We ran GGA-PBEsol on LaRhZnGe<sub>2</sub> (I-4m2) and found that its mean atomic volume is 18.4 Å³/atom. We ran PET-OMAD-S+D3(BJ) (machine-learned potential) on YSc4AlN6 (Pmmm) and found that its mean atomic volume is 11.0 Å³/atom. When KMgBi (P4/nmm) (pressure: 8 GPa) is calculated with GGA-PBEsol, the mean atomic volume is 26.5 Å³/atom. When TlSiO<sub>3</sub> (P-31m) is calculated with PBEsol+D3(BJ), the mean atomic volume is 14.4 Å³/atom. We ran r2SCAN+SOC on ordered Nb<sub>0.25</sub>Ta<sub>0.75</sub> (Immm) (pressure: 8 GPa) and found that its mean atomic volume is 17.3 Å³/atom. When magnesium carbodiimide (MgCN<sub>2</sub>) (R-3m) (ε_[0001] = +1%, uniaxial) is calculated with PET-MAD-S 1.6 (machine-learned potential), the mean atomic volume is 10.9 Å³/atom. When PtCl2Br2 (P2/m, monoclinic) is calculated with HSE06+D3(BJ) (remark: doubtful), the mean atomic volume is 23.7 Å³/atom. When Na<sub>2</sub>TaBiO<sub>6</sub> (R3) (-0.8% biaxial strain parallel to (10-10)) is calculated with r²SCAN, the mean atomic volume is 12.3 Å³/atom.